## Ti4CN3 (space group #10)
HSE06 results
volume: 9.5 Å³/atom

## In4B2N4AsP (space group #8)
PBEsol results
calculated band gap: 0.00 eV

## AlGaInSb3 (space group #25)
PET-OMat-S (machine-learned potential) results
elastic Debye temperature: 227.3 K

## Au4K6BrCl (space group #139)
r2SCAN results
remark: doubtful
static dielectric constant: 8.8

## Zn2Pt2Ge (space group #164)
BLYP results
remark: doubtful: it relaxed to a cell whose proportions differ from the given one's by over 8%
volume: 18.3 Å³/atom

## 211 MAX phase AlV2C, -0.5% equibiaxial strain in (11-20)
r2SCAN results
lowest optical phonon at the zone centre (negative if imaginary): 113.4 cm⁻¹

## La6Te4SO (space group #12), P = 8 GPa
r2SCAN+D4 results
volume: 26.5 Å³/atom

## B2 GaRh (space group #221)
r2SCAN results
density of states within about 0.2 eV of the Fermi level: 0.383 states/eV per atom
mean Fermi velocity: 4.788 10⁵ m/s

## wurtzite InSb, shear strain of +4.5% between the [0001] and [1-100] directions
r2SCAN results
remark: doubtful: the gap is so narrow that the bands may be crossed or inverted
calculated smallest direct gap: 0.123 eV
experimental value: unstrained InSb (zincblende, F-43m): band gap = 0.17 eV (300 K)

## ScY2AlN4 (space group P2/m)
r2SCAN results
volume: 12.3 Å³/atom

## AuCuLu10 (space group #139)
PET-OMAD-S (machine-learned potential) results
volume: 24.9 Å³/atom

## ZnO, -0.8% equibiaxial strain in (11-20)
Tersoff (force field) results
energy relative to the unstrained cell: 0.648 meV/atom
mean in-plane stress, positive in tension: -0.816 GPa

## TaWGe2 (space group Pm)
HSE06 results
density of states within about 0.2 eV of the Fermi level: 0.389 states/eV per atom
mean Fermi velocity: 5.989 10⁵ m/s
shear modulus (Hill average): 60.28 GPa
Young's modulus (Hill average): 163.5 GPa
Poisson's ratio (Hill average): 0.356
longitudinal speed of sound in a polycrystal: 4.582 km/s

## 4H-SiC (space group P63mc), +1% biaxial strain in the (10-10) plane
HLE17 results
calculated smallest direct gap: 4.158 eV
experimental value: unstrained SiC (3C, F-43m): smallest direct gap = 6.0 eV (298 K)

## YMg5 (space group P6/mmm)
MACE-MPA-0 (machine-learned potential) results
volume: 25.4 Å³/atom

## Tl3SO4F (space group #215), cell parameters taken from Cs3SO4F
mBJ results
calculated band gap: 3.86 eV

## InGaAl4P6 (space group P3m1), -3% biaxial strain in the (0001) plane
HSE06 results
calculated band gap: 1.36 eV

## Ta2Fe (space group P-3m1), at 2.5 GPa
r2SCAN results
lowest optical phonon at the zone centre (negative if imaginary): 135.4 cm⁻¹

## NbB4 (space group #71)
PET-OMat-S (machine-learned potential) results
volume: 9.2 Å³/atom

## AlRhRu (space group #63)
LDA results
formation energy: -0.22 eV/atom

## Ca2SSe (space group #123)
SCAN results
volume: 24.6 Å³/atom

## AlCuTi2 (space group #38)
PBEsol results
lowest optical phonon at the zone centre (negative if imaginary): 117.5 cm⁻¹

## Ag3Mg (space group #47)
optB88-vdW results
calculated band gap: 0.00 eV

## CoRh3O8 (space group R-3m)
LDA results
remark: doubtful: it includes the strain energy of another functional's geometry
formation energy: -1.09 eV/atom

## NbW2Ta (space group #12)
WC results
density of states within about 0.2 eV of the Fermi level: 0.750 states/eV per atom
mean Fermi velocity: 6.207 10⁵ m/s

## PbMg3K2P4 (space group #21)
HSE06 results
calculated smallest direct gap: 1.346 eV

## Al3GaN2Sb2 (space group #156)
r2SCAN results
volume: 18.3 Å³/atom

## AlGa2InSb3As (space group #1)
HISS results
Vickers hardness (empirical estimate): 5.594 GPa
longitudinal speed of sound in a polycrystal: 4.557 km/s
transverse speed of sound in a polycrystal: 2.644 km/s
elastic Debye temperature: 286.8 K

## TiHf3N4 (space group #123)
PBEsol results
density of states within about 0.2 eV of the Fermi level: 0.349 states/eV per atom

## CoCu2SiS4 (space group #7)
PBEsol results
remark: not the ground state; without LO-TO splitting
highest zone-center phonon: 486 cm-1

## PdY (space group #63), uniaxial strain ∥ [010]: +2.4%, transverse dimensions constant
HSE03 results
lowest optical phonon at the zone centre (negative if imaginary): 88.18 cm⁻¹

## Zn5S2Se2Te (space group #160), +3% equibiaxial strain in (10-10)
Stillinger-Weber (force field) results
volume: 23.8 Å³/atom